* amorphous Si$_3$N$_4$ with surface densities of 4.3 NH$_2$ and 4.3 NH per nm², reaction N-H* + RuCpEt(CO)2 → N-RuEt(CO)2* + CpH (RuCpEt(CO)2 = dicarbonyl(cyclopentadienyl)(ethyl)ruthenium) at a full inhibitor layer of acetic acid (bound by AcOH + NH2* → C2H3O2* + NH3; 4.3 per nm²), 1.16 nm² cell, gas at 10 Pa: transition-state theory on rev-vdW-DF2//r²SCAN+rVV10 (remark: not checked against measurements; its edge-sharing tetrahedra may be unusually reactive; one patch of a glass that a learned potential made; the slab has a lower form; with estimated vibrations) log10(k/s⁻¹) from the adsorbed state at 250 °C -14.4
* OH-terminated amorphous Ta$_2$O$_5$ (4.7 OH/nm²), reaction O-H* + AlEt3 → O-AlEt2* + C2H6 (first ligand exchange), 1.27 nm² cell: r²SCAN+rVV10 (remark: one patch of a glass that a learned potential made) ZPE contribution to the surface reaction barrier E$_a$, referenced to the adsorbed reactant -0.05 eV, zero-point vibrational energy (ZPVE) correction to the TS energy, relative to the separated reactants -0.05 eV, zero-point energy correction to the adsorption energy before reaction 0.00 eV, ΔZPE of reaction (separated reactants → separated products) 0.03 eV
* H* on clean Ni(111), coverage 1.20 per nm²: vdW-DF2 shortest adsorbate–surface H–Ni distance 1.73 Å
* vacancy-compensated Ca-doped Pca2₁ ZrO$_2$, Ca on 3.12% of cation sites and vacancies on 1.56% of O sites, (001) film at -1% biaxial strain, one quasi-random Zr31CaO63 cell, uniform polarization reversal with oxygen crossing the cation planes, through Pbcm: r²SCAN+rVV10 (remark: this method missed its lab check; real films switch at far lower fields) intrinsic coercive field from max. dE/dP along the path, forward switching 14.9 MV/cm, intrinsic switching field from the maximum slope of the energy path, backward 14.9 MV/cm
* borophosphosilicate glass with a 3:2:14 molar ratio of boron to phosphorus to silicon (model composition Si$_{28}$B$_6$P$_4$O$_{75}$), one Ne atom: rev-vdW-DF2 on r²SCAN+rVV10 geometries (remark: not checked against measurements; the glass is a bond-switching model) E$_{sol}$ (most stable site, vs. free gas, < 0 if bound, median of 5 cells) -0.10 eV
* amorphous indium gallium zinc oxide with an atomic ratio of In:Ga:Zn = 2:1:1, In atom (with a share of the trapped electrons; neighbours O at 2.10, 2.14 and 2.26 Å; nearest metal Zn at 2.76 Å; 4.51 Å from the defect) at an O vacancy holding one H (charge -1; as H on metal; the missing O was bonded to 2 Ga and 1 Zn; nearest metals Ga at 1.7 Å, Ga at 1.9 Å, Zn at 2.4 Å, Ga at 2.6 Å and Ga at 3.7 Å): DFT-r2SCAN (remark: not checked against measurements; a learned potential made the glass; the structure isn't a minimum in HSE06; metals trap two of the electrons, and in HSE06 such forms are almost never as stable as charge +1; without the cell's charged background, about 0.2 eV higher per unit of positive charge; with the core hole its sign may differ) In 1s XPS binding energy shift (initial-state approximation) referenced to the mean of all In sites in the defect-free film 0.50 eV, In 1s BE shift (initial state only, same atom, defective minus pristine) 0.26 eV
* the gas-phase reaction AsH2(CF3) → AsH + CHF3: transition-state theory on PBE0-D3(BJ) (remark: not checked against measurements; the products need a change of spin) log10 k$_{uni}$ (s⁻¹) in the high-pressure limit at 200 °C -14.0, log10 k$_{uni}$ (s⁻¹) in the high-pressure limit at 300 °C -9.2, log10 k$_{uni}$ (s⁻¹) in the high-pressure limit at 400 °C -5.8
* clean Cu(111), surface Cu atom (bonded to 9 Cu, and to Ga of the adsorbate; level with the adsorbate-free surface's top heavy atom; one of 3 alike) beside reacted GaCl3 (split into ClGa (on Cu) and 2 × Cl (on Cu)), coverage 1.14 per nm²: PBEsol ΔSCF on r²SCAN+rVV10 geometries (remark: its lab check passed, but had no case like this; other products may be lower) Cu 2p3/2 BE (vs. E$_F$, one-point calibration to experiment) 932.96 eV, Cu 2p3/2 chemical shift referenced to the substrate's own Cu 2p3/2 line 0.15 eV
* C2H6 adsorbed on bare anatase TiO2(101), coverage 0.86 per nm², intact: RPBE-D3//r²SCAN+rVV10 binding energy to the surface (negative if bound) -0.35 eV
* gaseous Cu(dmap)2, name: bis(1-dimethylamino-2-propoxo)copper: ωB97X-D3(BJ) net Hirshfeld charge on the Cu atom 0.57 e, Hirshfeld charge on each 1-dimethylamino-2-propoxo ligand -0.29 e, spin population (Hirshfeld) of the copper atom 0.66, Hirshfeld spin population on each 1-dimethylamino-2-propoxo ligand 0.17
* F-covered bixbyite Y$_2$O$_3$(111) with 3.1 F atoms per nm², reaction Y* + 3 F* + 3 HCl(g) → Y vacancy + YCl3(g) + 3 HF(g) at a top Y atom (originally bonded to 3 O and 3 F), 1.94 nm² cell: rev-vdW-DF2//r²SCAN+rVV10 (remark: r2SCAN+rVV10 missed its lab check on which materials etch) overall reaction energy per atom removed 8.16 eV
* trimethyl(pyrrolidino)silane adsorbed on bare Ru(0001), coverage 0.99 per nm², intact: rev-vdW-DF2 (remark: the same calculation in r2SCAN+rVV10 missed its lab check) binding energy to the surface (negative if bound) -1.20 eV
* antipolar orthorhombic Pbca Hf$_{0.5}$Zr$_{0.5}$O$_2$ with an yttrium cation fraction of 6.25% and a compensating oxygen-vacancy concentration of 1.56% of O sites, clamped to the polar phase's (111) plane at +1% biaxial strain, in its own lowest orientation, one quasi-random Hf15Zr15Y2O63 cell: HSE06 on r²SCAN+rVV10 geometries (remark: not checked against measurements) top of the occupied states relative to that of the polar orthorhombic Pca2_1 film, anion-aligned -0.09 eV, anion-aligned conduction band edge, with the polar Pca21 film's conduction band edge as zero 0.10 eV
* layer-doped Pca21 HfO$_2$ (Y cation fraction 12.5%, adjacent cation planes parallel to the ab plane filled in succession, charge compensated by vacancies on 3.12% of the O sublattice), stress-free, Hf28Y4O62 cell: DFT-HSE06 (remark: not checked against measurements; a more distorted form of the stress-free polar phase is lower) calculated band gap E$_g$ (counting any defect levels) 5.07 eV
* third activated complex of the reaction in which HF splits the silicon–oxygen bond of Si(OSiH$_3$)$_2$(OH)-OH (a cluster mimicking SiO$_2$) in aqueous solution, 3 further explicit waters, etchant at 1 mol/L, associative path; at this point: Si-O breaks: B3LYP-D4/C-PCM Si–O distance to the leaving group 2.210 Å, imag. freq. (abs. value) 93 cm⁻¹
* Nb substituting for Mo in an isolated 2H-MoS$_2$ monolayer biaxially stretched by 4%: rev-vdW-DF2 (remark: not checked against measurements) formation energy of the neutral defect, referenced to bcc Nb and bcc Mo -0.84 eV